| compound | symmetry | system | theory | remark | calculated energy band gap [eV] | lab value |
|---|---|---|---|---|---|---|
| tetragonal Ca3PbSe4 | #123 | - | GLLB-SC | - | 2.0 | - |
| LuAuSi | P-6m2 | +2.25% uniaxial strain along [0001] | HSE | - | 0.0 | - |
| tetragonal Fe2CoPd | #139 | using the Fe2CoNi cell parameters | GGA-PBEsol | - | 0.0 | - |
| orthorhombic Mn2Fe2Pd3 | #44 | +2.25% [100]/[010] shear strain | GGA-PBEsol | doubtful | 0.0 | - |
| rhombohedral Li7TaO6 | #146 | +3% [11-20]/[1-100] shear strain | LMBJ | - | 6.3 | - |
| tetragonal PbGe3 | #115 | using the SnGe3 cell parameters | HSE | - | 0.0 | - |
| CrAu2 | I4/mmm | +2.4% uniaxial strain along [001] | GGA-PBEsol | - | 0.0 | - |
| cubic NbMoRuPt | #216 | - | HSE | - | 0.0 | - |
| rhombohedral potassium hexafluorotantalate | #166 | - | DD-r²SCANH | - | 12.5 | - |
| monoclinic cadmium pyrotantalate | #12 | - | HSE | - | 4.8 | Cd2Ta2O7 (Fd-3m): band gap 3.35 eV |
| trigonal InGa2Al3As6 | #156 | uniaxially strained by -1.6% along [11-20] | GGA-PBEsol | - | 0.5 | - |
| orthorhombic NiPt3S4 | #69 | - | GGA-PBEsol | - | 0.0 | - |